1. Zr2VWSe8, two-dimensional structure, on the lattice of Zr2VWS8: DFT-PBE work function 4.96 eV
2. SnSTe, sheet: DFT-PBE work function 5.21 eV
3. TiSnS3Se, two-dimensional structure, +2% biaxial strain in its plane: DFT (LDA) work function 6.21 eV
4. WReS3Se, two-dimensional structure: rev-vdW-DF2 (remark: doubtful) work function 4.58 eV
5. HfNbS4, two-dimensional structure, +2.4% uniaxial strain along a shortest lattice vector, other dimensions held: DFT-PBE work function 5.40 eV
6. HfSnSe4, two-dimensional structure: DFT (LDA) work function 6.01 eV
7. CuGaSeTe, two-dimensional structure: DFT-PBE (remark: doubtful) work function 5.25 eV
8. TaS2, sheet: DFT-PBE work function 5.09 eV